Simulation summary

* SnY₂Te₄ (space group C2/m): MACE-MPA-0 (machine-learned potential) min. optical phonon freq. at Γ (imag. as negative) 44.26 cm⁻¹
* Rb₂CsI₃ (space group P3̄m1): PBEsol0 min. optical phonon freq. at Γ (imag. as negative) 36.27 cm⁻¹
* NiCd₅O₆ (space group C2/m): PBEsol min. optical phonon freq. at Γ (imag. as negative) 84.91 cm⁻¹
* Cu₂BaO₂ (space group I4₁/amd): r2SCAN+D3(BJ) min. optical phonon freq. at Γ (imag. as negative) 48.55 cm⁻¹, mean electronic dielectric constant ε∞ 5.599, zero-frequency electronic refractive index (directional average) 2.366
* GaAl3N3P (space group Cm), +3% biaxial strain in the (010) plane, other dimensions held: r2SCAN min. optical phonon freq. at Γ (imag. as negative) 141.1 cm⁻¹
* Li₂SiS₃ (space group Cmc2₁), at 6 GPa: r2SCAN min. optical phonon freq. at Γ (imag. as negative) 86.14 cm⁻¹, mean electronic dielectric constant ε∞ 4.324, zero-frequency electronic refractive index (directional average) 2.079
* ScHfZr3 (space group Cm), +2.4% biaxial strain in the (001) plane, other dimensions held: PBEsol min. optical phonon freq. at Γ (imag. as negative) 85.34 cm⁻¹
* SrPt₂SiAl (space group I4̄m2): HSE03 min. optical phonon freq. at Γ (imag. as negative) 95.49 cm⁻¹
* W2Co3Al (space group Cmmm), -2.4% biaxial strain in the (001) plane: EAM (force field) (remark: doubtful: it relaxed to a cell whose proportions differ from the given one's by over 8%) min. optical phonon freq. at Γ (imag. as negative) 60.84 cm⁻¹
* GaAl4P2As3 (space group Imm2): PBEsol min. optical phonon freq. at Γ (imag. as negative) 68.35 cm⁻¹
* Sn₂Ru (space group I4/mcm), -1% biaxial strain in the (110) plane: PET-OMAD-S (machine-learned potential) min. optical phonon freq. at Γ (imag. as negative) 80.31 cm⁻¹
* KCsGeCl₆ (space group F4̄3m): PBEsol min. optical phonon freq. at Γ (imag. as negative) 40.71 cm⁻¹
* Al4CO4 (space group Cmc21): r2SCAN+D3(BJ)-ATM min. optical phonon freq. at Γ (imag. as negative) 158.2 cm⁻¹, mean electronic dielectric constant ε∞ 3.141, zero-frequency electronic refractive index (directional average) 1.772 [experiment: Al4CO4 (orthorhombic): refractive index 1.985 (at 589 nm, least principal value)]
* P (space group R3̄m), at 4 GPa: PET-OMat-S+D3(BJ) (machine-learned potential) min. optical phonon freq. at Γ (imag. as negative) 87.88 cm⁻¹
* Nb₂HfSrO₈ (space group P3̄m1): r2SCAN+D3(BJ) min. optical phonon freq. at Γ (imag. as negative) -57.12 cm⁻¹, mean electronic dielectric constant ε∞ 3.431, zero-frequency electronic refractive index (directional average) 1.852, birefringence Δn (ne − no) -0.037
* Cd4S3Se (space group I4/mmm), -1% uniaxial strain along [100]: r2SCAN min. optical phonon freq. at Γ (imag. as negative) 50.63 cm⁻¹